Computed values

When a Ga atom (bonded to 5 O at 1.84 to 2.31 Å) in amorphous In-Ga-Zn oxide (In:Ga:Zn = 2:2:1) (defect-free, quenched sample 3) is calculated with LAK on r2SCAN geometries (remark: such values missed their lab check; a learned potential made the glass), the ⁷¹Ga C_Q is -23.8 MHz.

We ran r2SCAN on a Ga atom (bonded to 4 O at 1.82 to 1.87 Å) (the higher in coupling of 2 such) in In-Ga-Zn oxide (amorphous, 1:2:1 metal atomic ratio) (defect-free, quenched sample 4) (remark: such values missed their lab check; a learned potential made the glass) and found that its ⁷¹Ga C_Q is 11.8 MHz and its electric field gradient asymmetry parameter is 0.64.

We ran LAK on r2SCAN geometries on a Ga atom (bonded to 4 O; 3.50 Å from the defect) at interstitial H (charge -1; as a hydroxyl; nearest metals Ga at 2.3 Å, Ga at 2.4 Å, Ga at 2.4 Å, Ga at 2.9 Å and Ga at 3.0 Å) in amorphous Ga-Zn oxide (Ga:Zn = 5:1) (remark: such values missed their lab check; a learned potential made the glass; metals trap two of the electrons, and in HSE06 such forms are almost never as stable as charge +1) and found that its ⁷¹Ga C_Q is 33.9 MHz.

When a Ga atom (bonded to 4 O; 2.57 Å from the defect) at an O vacancy (charge +2; the missing O was bonded to 1 In and 2 Ga; nearest metals In at 2.0 Å, Ga at 2.6 Å, Ga at 2.7 Å, Zn at 3.1 Å and Zn at 3.3 Å) in In-Ga-Zn oxide (amorphous, 2:1:1 metal atomic ratio) is calculated with HSE06 on r2SCAN geometries (remark: such values missed their lab check; a learned potential made the glass; the sign means little, as η is near 1), the ⁷¹Ga C_Q is -27.7 MHz.